Task: estimate the r2SCAN result for CrNp8S17 [C2/m].
Answer: Cr spin moment magnitude (with SOC) 2.65 μ_B and total spin magnetization with SOC 26.96 μB per formula unit

Task: estimate the r2SCAN result for NiRh$_2$Pt [P4/mmm].
Answer: Ni spin moment magnitude (with SOC) 1.02 μ_B, Rh spin moment magnitude (with SOC) 0.55 μ_B, Pt spin moment magnitude (with SOC) 0.25 μ_B and total spin magnetization with SOC 2.26 μB per formula unit

Task: estimate the r2SCAN result for Na5Cm4Si4O16F [I-4].
Answer: abs(m$_s$) on Cm (SOC) 6.23 μ_B

Task: estimate the r2SCAN result for La2MnPt3Si4 [P-4m2].
Answer: Mn spin moment magnitude (with SOC) 3.64 μ_B

Q: What does r2SCAN give for Zr$_2$MnIr$_3$Si$_4$ [P-4m2]?
A: The Mn spin moment magnitude (with SOC) is 3.12 μ_B.

Task: estimate the r2SCAN result for Ca2HfRuO6 [P21/c].
Answer: Ru spin moment magnitude (with SOC) 1.15 μ_B and total spin magnetization with SOC 1.99 μB per formula unit

Task: estimate the r²SCAN+U+rVV10 result for MnAuBr$_6$ [C2/m].
Answer: Mn spin moment magnitude (with SOC) 4.00 μ_B

Task: estimate the r²SCAN+U+rVV10 result for CuNiI$_4$ [C2].
Answer: Ni spin moment magnitude (with SOC) 1.50 μ_B and total spin magnetization with SOC 1.42 μB per formula unit

Task: estimate the r2SCAN result for TlIrF$_6$ [R-3].
Answer: Ir spin moment magnitude (with SOC) 0.77 μ_B, F spin moment magnitude (with SOC) 0.09 μ_B and total spin magnetization with SOC 1.77 μB per formula unit

Task: estimate the r2SCAN result for La$_2$ScSnO [P4/mmm].
Answer: Sc spin moment magnitude (with SOC) 0.16 μ_B

Q: What does r2SCAN give for Ta$_2$CrMn$_3$ [R-3m]?
A: The Ta spin moment magnitude (with SOC) is 0.24 μ_B, the Cr spin moment magnitude (with SOC) is 1.54 μ_B, the Mn spin moment magnitude (with SOC) is 2.27 μ_B and the total spin magnetization with SOC is 4.51 μB per formula unit.

Q: What does r²SCAN+rVV10 give for PaHBrCl [R3m]?
A: The Pa spin moment magnitude (with SOC) is 1.08 μ_B and the total spin magnetization with SOC is 1.94 μB per formula unit.

Q: What does r2SCAN give for FePt$_5$ [Amm2]?
A: The Fe spin moment magnitude (with SOC) is 3.46 μ_B, the Pt spin moment magnitude (with SOC) is 0.31 μ_B and the total spin magnetization with SOC is 4.86 μB per formula unit.

Task: estimate the r²SCAN+rVV10 result for Ca3Th2PuAs6 [C2/m].
Answer: Pu spin moment magnitude (with SOC) 4.16 μ_B

Task: estimate the r2SCAN result for FePdAu$_2$ [P4/mmm].
Answer: Fe spin moment magnitude (with SOC) 3.29 μ_B and total spin magnetization with SOC 3.37 μB per formula unit

Task: estimate the r²SCAN+rVV10 result for Cs2USe3 [Cmcm].
Answer: U spin moment magnitude (with SOC) 1.77 μ_B

Q: What does r²SCAN+rVV10 give for Cs2CuPuI6 [C2/m]?
A: The Pu spin moment magnitude (with SOC) is 4.75 μ_B.

Q: What does r²SCAN+U+rVV10 give for NiReF$_6$ [P-1]?
A: The Ni spin moment magnitude (with SOC) is 1.73 μ_B and the Re spin moment magnitude (with SOC) is 1.45 μ_B.

Q: What does r²SCAN+U+rVV10 give for Tl2WOCl5 [I4mm]?
A: The W spin moment magnitude (with SOC) is 0.32 μ_B.

Q: What does r²SCAN+U give for Ba$_3$Fe$_2$PtO$_9$ [P-3m1]?
A: The Fe spin moment magnitude (with SOC) is 3.82 μ_B and the Pt spin moment magnitude (with SOC) is 0.54 μ_B.

Q: What does r2SCAN give for Cs$_2$PuF$_6$ [P-3m1]?
A: The Pu spin moment magnitude (with SOC) is 3.34 μ_B and the total spin magnetization with SOC is 3.83 μB per formula unit.

Task: estimate the r²SCAN+U result for KPuV2O8 [C2/m].
Answer: Pu spin moment magnitude (with SOC) 2.57 μ_B and total spin magnetization with SOC 2.85 μB per formula unit

Q: What does r²SCAN+U+rVV10 give for RbTlMnBr$_6$ [P-31c]?
A: The Mn spin moment magnitude (with SOC) is 3.59 μ_B and the total spin magnetization with SOC is 3.04 μB per formula unit.

Q: What does r2SCAN give for KBaAmO$_4$ [I4mm]?
A: The Am spin moment magnitude (with SOC) is 3.63 μ_B.